* Pb2OF2 in P42/nmc, (100) surface, 16.3 Å film: DFT (PBEsol) ionization potential 6.39 eV
* ZrTl2Br6, (001) slab, about 12 Å thick (on the ordered crystal's own axes), with Cl for the outermost Br: r2SCAN meta-GGA ionization potential 6.87 eV
* Bi2RbCsS4 in C2, (100) surface, 7.8 Å film: r2SCAN meta-GGA ionization potential 4.37 eV
* MoWS3Se, freestanding sheet: TPSS (remark: doubtful) ionization potential 5.89 eV